Calculated properties

[LAK on r2SCAN geometries] low-density a-InGaZnO4 (ρ = 5.53 g/cm³), Zn atom (bonded to 4 O; 3.34 Å from the defect) at an O vacancy holding one H (charge +1; as H on metal; the missing O was bonded to 1 Ga and 2 Zn; nearest metals Ga at 1.7 Å, Zn at 1.8 Å, Zn at 2.4 Å, Zn at 3.3 Å and Zn at 3.4 Å) (remark: such values missed their lab check; a learned potential made the glass): ⁶⁷Zn NQCC (C_Q) = -29.4 MHz
[HSE06 on r2SCAN geometries] amorphous In-Ga-Zn-O (In:Ga:Zn = 3:1:2), Zn atom (bonded to 4 O at 1.90 to 2.00 Å), defect-free, melt-quenched sample 1 (remark: such values missed their lab check; a learned potential made the glass): ⁶⁷Zn NQCC (C_Q) = -21.2 MHz